Simulation summary

## Zn3Sc (Cmcm)
DFT-r2SCAN results
formation energy: -0.35 eV/atom